formula, symmetry, system, functional, remark, result
VN, P-6m2, "Mn migration by the vacancy mechanism, on V's site, paired with a vacancy of V", PBEsol on r²SCAN geometries, not checked against measurements; activation energies built on it missed their lab check, migration barrier (within the (001) plane) 2.41 eV; upper bound on the migration barrier (in all three dimensions) 2.68 eV; top of the highest hop in which the guest moves (above the lowest guest-vacancy pair) 2.26 eV
Ni_W at the (114)[1-10] symmetric tilt grain boundary in C11b WSi2, -, "substituting on the most compressed W site, one solute atom per 0.82 nm²", r²SCAN, not checked against measurements, segregation energy from a substitutional site in bulk WSi2 (negative if bound) -0.08 eV
alpha-Al2O3, R-3c, "Mo substituting for Al (MoAl), charge 0, spin 3/2, about C3 symmetry, nucleus: Al with 6 O at 1.84 to 1.97 Å, 2.84 Å from the atom with the most spin, mean of 3 alike", PBEsol on HSE06 geometries, -, quadrupole coupling eQVzz/h of ²⁷Al -1.83 MHz; net spin on the atom (in its Voronoi cell) 0.007 electrons
3C-SiC, F-43m, "Sn substituting for C (SnC), charge +3, 3 unpaired electrons", r²SCAN + T-matrix, not checked against measurements; the defect's scattering is probably a little low; a charged defect's resonance can depend on the cell's size; leaves out scattering by the defect's spin or reorientation, "lowest resonant phonon-scattering frequency (sharp or broad, from the scattering phase shifts) 3.2 THz"
rutile GeO2, P42/mnm, "Ag on Ge's site, charge -1, spin 1, about D2h symmetry, nucleus: Ge with 6 O at 1.82 to 1.93 Å, 2.91 Å from the atom with the most spin, mean of 2 alike", HSE06, -, quadrupole coupling eQVzz/h of ⁷³Ge -29.9 MHz; field-gradient asymmetry η 0.17; net spin on the atom (in its Voronoi cell) -0.002 electrons; net s spin on the atom (in its PAW sphere) -0.003 electrons; net p spin on the atom (in its PAW sphere) -0.001 electrons
α-AlF3(01-12) at its sixfold-coordinated site, -, "reaction Al* + 3 F* + Hhfac(g) → Al vacancy + AlF2(hfac)(g) + HF(g) at a top Al atom (originally bonded to 6 F), 1.92 nm² cell", r²SCAN+rVV10, this method missed its lab check on which materials etch, overall reaction energy per atom removed 4.81 eV
"isolated (100)-oriented ZnO film with 6 cation layers, taken from the body-centred tetragonal P42/mnm structure", -, "indexed on a 5.5 × 5.5 × 3.3 Å cell, 2×1 cell, with 2 H2O taken up on each face per 36 Å² cell", r²SCAN+rVV10, the same calculation in HSE06 missed its lab check; sensitive to the arrangement of H; the k-mesh can miss a band edge, "ionisation energy (from the bulk band edge, mean of both faces) 5.65 eV"
HfO2, Pca21, "F on O's site next to Y on Hf's site, charge +1, spin 1/2, on the O site with 3 Hf at a mean 2.10 Å, about C1 symmetry", PBEsol on HSE06 geometries, the electron may be partly the host's own, net spin on all the F atoms 0.00 electrons; net spin on all the Hf atoms -0.03 electrons; net spin on all the O atoms 1.03 electrons; net spin on all the Y atoms 0.00 electrons
amorphous In-Ga-Zn oxide (In:Ga:Zn = 1:4:1), -, "In atom (bonded to 5 O; 3.48 Å from the defect) at interstitial H (charge -1; as a hydroxyl; nearest metals Zn at 2.3 Å, Ga at 2.3 Å, In at 2.5 Å, Ga at 2.8 Å and Ga at 3.0 Å)", r²SCAN, "such values missed their lab check, which had only other elements; a learned potential made the glass; metals trap two of the electrons, and in HSE06 such forms are almost never as stable as charge +1; the sign means little, as η is near 1", quadrupole coupling C_Q of ¹¹⁵In -125 MHz; field-gradient asymmetry η 0.90
V_O with added N near the a-Al2O3/a-InGaZnO4 interface, -, 2.4 Å into the amorphous InGaZnO4 from interface 1, r²SCAN, one site in one model; a metastable level in HSE06; the glass itself may hold the carrier; the defect moves or rebonds away from this site; includes a wider rearrangement of the stack; the same calculation in HSE06 missed its lab check, transition level above valence band of amorphous InGaZnO4 (+5/+4) 1.30 eV
gas-phase protolysis Ni(CH2CHCH2)Cp + H2O2 → Ni(OOH)Cp + CH3CHCH2, -, -, ωB97X-D3(BJ), -, Ni-C distance (reacting bond in the first reactant) 1.94 Å; Ni-C Mayer bond order (reacting bond in the first reactant) 1.96; Hirshfeld charge on the Ni in the first reactant 0.10 e; H-O distance (reacting bond in the second reactant) 0.97 Å; H-O Mayer bond order (reacting bond in the second reactant) 0.98
elementary step SiH3N(CH3)2* → SiH2N(CH3)2* + H* on δ-phase Ni2Si(100) in the b < a < c axis setting (Ni termination) with Cl pre-adsorbed at 5.7 per nm², -, 1.05 nm² cell, optB88-vdW//rev-vdW-DF2, "the same calculation in rev-vdW-DF2 missed its lab check on clean surfaces' barriers; the layer rearranges into a higher form than its reference, and a lower one may exist", "energy of the transition state relative to the gas-phase reactant -1.70 eV; energy of the transition state less that on the clean surface, both relative to the gas 0.28 eV"
ordered Ga0.875Al0.125As, F-43m, "C substituting for Ga (CGa), an ordered alloy, on the 4a site with 4 As neighbours at a mean 2.46 Å", DD-RSH-CAM, this method missed its lab check on levels, zero phonon line (hole capture at charge 0) 1.14 eV; relaxation energy (hole capture at charge 0) 0.12 eV; mean phonon energy (hole capture at charge 0) 29 meV; lower bound on the Huang Rhys factor (hole capture at charge 0) 4.3; classical barrier to nonradiative capture (hole capture at charge 0) 2.10 eV; emission peak if radiative (hole capture at charge 0) 1.02 eV
an extra S atom in amorphous TiSi, -, "in one cell, at the highest saddle of the easiest endless path, with nearby atoms Ti 2.16, Si 2.33, Ti 2.42, Si 2.43, Ti 2.45 Å away, without zero-point energy", r²SCAN, "not checked against measurements; a site's energy may be too low, if the glass itself settled; a most stable site has a host atom moved to another place, and a lower one may have been missed; for H in metallic glasses such barriers are mostly above the measured ones; a learned potential made the glass", activation energy of diffusion 2.76 eV
ordered Hf0.5Zr0.5O2, Pc, "La substituting for Zr paired with Si substituting for Hf (LaZr–SiHf), polar orthorhombic phase, Hf and Zr in alternate (001) planes, charge -1", r²SCAN, -, "Bader charge of O (one atom 1.1 Å from the defect's centre) -1.51 e; Bader charge of O (one atom 2.1 Å from the defect's centre, the lower in value of 2 sorts there) -1.51 e; Bader charge of O (one atom 2.1 Å from the defect's centre, the higher in value of 2 sorts there) -1.31 e; Bader charge of O (one atom 2.4 Å from the defect's centre) -1.51 e; Bader charge of O (one atom 3.0 Å from the defect's centre) -1.33 e; Bader charge of O (one atom 3.1 Å from the defect's centre) -1.35 e"
amorphous In-Zn-O with In:Zn = 1:2, -, "H atom (neighbours In at 1.83 Å (which has 4 O), Zn at 1.87 Å (4 O), Zn at 2.09 Å (4 O); nearest O at 2.30 and 2.55 Å) at interstitial H (charge -1; as H on metal; nearest metals In at 1.8 Å, Zn at 1.9 Å, Zn at 2.1 Å, In at 2.9 Å and In at 2.9 Å)", HSE06 on r²SCAN geometries, "such values missed their lab check, which had only other elements; a learned potential made the glass; usually not the lowest form at this charge", quadrupole coupling C_Q of ²H 0.045 MHz; field-gradient asymmetry η 0.53
"Ga_Al in NiAl(100) (Al-terminated, top-plane site)", -, -, rev-vdW-DF2, this method missed its lab check on pure metals, "segregation energy (from the like site 5.7 Å deep, negative if this site is favored) -0.45 eV"
rhombohedral LaAlO3, R-3c, "F on O's site next to Mg on Al's site, in its lowest form at each charge", HSE06, "rough, as the host's stress is far from linear; the supercell may bias an open shell's anisotropy; not checked against measurements", transition level above the valence band top at a hydrostatic volume change of -1.5% (+2/+1) 0.068 eV; transition level above the valence band top at a hydrostatic volume change of +1.5% (+2/+1) 0.121 eV; transition level above the valence band top at +2% biaxial strain in the (001) plane (+2/+1) 0.138 eV; transition level above the valence band top at -1% strain under uniaxial stress along [100] in the most favourable orientation (+2/+1) 0.006 eV; transition level above the valence band top at +1% strain under uniaxial stress along [100] in the most favourable orientation (+2/+1) 0.079 eV
"Cl2 adsorbed on fluorinated bixbyite In2O3(111), with 3.4 bridging F per nm²", -, "coverage 0.56 per nm², intact", ωB97M-V//r²SCAN+rVV10, not checked against measurements, adsorption energy (negative if bound) -0.55 eV
wurtzite ZnO doped with 25% Ca on the cation sites, -, "(0001) film at -2% biaxial strain, one quasi-random Zn36Ca12O48 cell, single domain", PBEsol, not checked against measurements, "piezoelectric constant e33 1.26 C/m²; piezoelectric constant e31 -0.68 C/m²; piezoelectric constant e15 -0.53 C/m²; piezoelectric constant e31,f of a clamped film -1.43 C/m²"
2H-AlN, -, "Zn substituting for Al paired with a N-site vacancy (ZnAl–VN), charge -1, spin 1/2, about Cs symmetry, nucleus: Al with 4 N at 1.87 to 1.90 Å, 5.9 Å from the atom with the most spin, mean of 2 alike", DD-PBE0 on HSE06 geometries, the isotropic part lacks core polarization, isotropic ²⁷Al hyperfine coupling a 13.0 MHz; axial ²⁷Al hyperfine coupling b (A∥ = a + 2b) 1.17 MHz
periclase (MgO), -, "Ga substituting for Mg paired with Na substituting for Mg (GaMg–NaMg), charge 0, atom: O with 1 Ga at 2.00 Å, 4 Mg at 2.02 to 2.20 Å and 1 Na at 2.22 Å, 2.0 Å from the defect", r²SCAN, -, Bader charge of O (ground state) -1.56 e; change in the Bader charge of O (from the perfect crystal) 0.11 e
Ge-I, -, "substitutional C atom paired with a substitutional S atom (CGe–SGe), at the measured lattice, charge +1, spin 1/2, about C3v symmetry, nucleus: Ge with 4 Ge at 2.44 to 2.46 Å, 3.52 Å from the atom with the most spin, mean of 3 alike", PBEsol on HSE06 geometries, the isotropic part lacks core polarization, isotropic ⁷³Ge hyperfine coupling a -9.35 MHz; axial ⁷³Ge hyperfine coupling b (A∥ = a + 2b) -1.87 MHz
"W(110), with half a layer of O in threefold hollows (2×1)", -, "surface W atom (bonded to O and 10 W, and to F of the adsorbate; 1.2 Å below the adsorbate-free surface's top heavy atom; one of 3 alike) beside reacted MoF6 (split into F5Mo (on O and W) and F (on W)), coverage 0.88 per nm²", RPBE ΔSCF on r²SCAN+rVV10 geometries, "its lab check passed, but had no case like this; other products may be lower", "core-level W 4f7/2 binding energy (from the Fermi level, calibrated to one measured line) 31.73 eV; core-level W 4f7/2 binding-energy shift (relative to the substrate's own line) 0.34 eV"
bcc Fe, Im-3m, substitutional Mg atom (MgFe), RPBE, -, local moment on the solute -0.1 μB; change in the total moment from the defect -1.9 μB
"β-Si3N4(0001) (NH2: 6.0 nm⁻², NH: 6.0 nm⁻²)", -, "band of the skeletal bend at Si bonded to C, N and two O (mixed with the Si-C stretch of C bonded to two C and Si; the highest in wavenumber of 3 such; one mode per cell) at the reacting site after the step N-H* + SiPh(OMe)3 → N-SiPh(OMe)2* + MeOH, 1.5 nm² cell", rev-vdW-DF2, such values missed their lab check in r2SCAN+rVV10; the product may have lower forms, harmonic wavenumber 720 cm-1
clean Ta(110), -, "ordered monolayer of the thiol C12H10S (R-SH → RS* + ½ H2, R = biphenyl-4-yl), 3.72 molecules per nm², 2 per cell", rev-vdW-DF2, "a packing with broken molecules is lower, so the layer may not last", mean number of bonds to the surface 4 per molecule; mean bond length from the molecule's S to the surface's Ta 2.63 Å
adsorbed HfI4 on Hf/N-terminated HfN(100), -, -, rev-vdW-DF2, this method missed its lab check on binding energies, harmonic free energy of adsorption at 10 Pa (200 °C) -3.32 eV; harmonic free energy of adsorption at 10 Pa (300 °C) -3.03 eV; harmonic free energy of adsorption at 10 Pa (400 °C) -2.73 eV
Ti5Si3, P63/mcm, Ga interstitial migration, optB86b-vdW on r²SCAN geometries, not checked against measurements, "migration barrier (along [001]) 1.90 eV; upper bound on the migration barrier (in all three dimensions) 4.49 eV; solution energy at the highest saddle (against bulk Ga) 2.27 eV; energy of the true interstitial above the lowest form, where it takes a host atom's site 0.17 eV; migration barrier as a true interstitial, never resting on a host atom's site 1.73 eV"
amorphous Ga-Zn-O with Ga:Zn = 1:5, -, "O atom (bonded to 1 Ga and 3 Zn; 3.46 Å from the defect) at interstitial H (charge +1; as a hydroxyl; nearest metals Zn at 2.4 Å, Ga at 2.5 Å, Zn at 2.6 Å, Zn at 2.6 Å and Zn at 2.8 Å)", HSE06 on r²SCAN geometries, such values missed their lab check; a learned potential made the glass; includes a lasting rearrangement of the glass, quadrupole coupling C_Q of ¹⁷O 2.89 MHz
adsorbed CH3CH(CH3)NH2 on Co/Si-terminated CoSi2(110), -, -, RPBE//rev-vdW-DF2, the same calculation in rev-vdW-DF2 missed its lab check, "adsorption energy (negative if bound) -0.56 eV; formation energy (against CH4(g), NH3(g) and H2(g)) 2.00 eV"
elementary step (CH3)2NNH2* → N(CH3)2* + NH2* over Ir(111) in the presence of 2.9 preadsorbed PF3 species per nm², -, 1.03 nm² cell, rev-vdW-DF2, this method missed its lab check on clean surfaces' barriers; any barrier to entering the layer is left out, energy of the transition state relative to the gas-phase reactant -1.73 eV